{"compound": "α-quartz SiO2(0001) with 9.7 Q2 silanols (OH groups) per nm²", "system": "etch step (*O)2SiF2 + HCOOH(g) → (*O)SiF2(OCHO) + *OH (HCOOH breaking the Si-O back bond), 1.44 nm² supercell", "method": "RPBE//r2SCAN+rVV10", "remark": "not checked against measurements", "adsorption energy E_ads prior to reaction, with negative values for exothermic adsorption [eV]": -0.21, "reaction energy relative to the separated reactants [eV]": 1.41, "ΔE_rxn (separated reactants → product, most favourable site found) [eV]": 0.88}